With DFT (r2SCAN), we obtain for Sr2CoGaAsO3 (P4/nmm) a formation energy of -2.0 eV per atom.
With DFT (r2SCAN), we obtain for In2GeS5 (C2/m) a volume of 23 Å³ per atom.
With DFT (r2SCAN), we obtain for PtSi$_2$O$_6$ (P4$_2$/mnm) a volume of 9 Å³ per atom.
With r2SCAN+rVV10, we obtain for Mn$_3$CoSb$_5$ (P6$_3$/mmc) a largest atomic moment of 3.91 μB, a magnetisation of 0.74 T, a size of the spin polarisation at Fermi level of 34 % and a lead of parallel spins over the best other order of 17 meV per magnetic atom.
Calculations on SrCaAgF5 (Pna21) with DFT (r2SCAN) yield a volume of 14 Å³ per atom.
With DFT (r2SCAN), we obtain for a (101)-oriented surface of FeRhIn$_6$ (Pmn2$_1$) a surface energy of 0.8 J/m².
With DFT (r2SCAN), we obtain for Nb2V5Cu3 (P2/m) a formation energy of 0.0 eV per atom.
With DFT (r2SCAN), we obtain for Be$_2$AlO$_2$N (R3m) a theoretical band gap of 6.1 eV.